Computed values

| formula | symmetry | method | atomic volume [Å³/atom] |
|---|---|---|---|
| strontium lanthanum bismuth sulfide (SrLaBiS) | R3m | TM | 31.7 |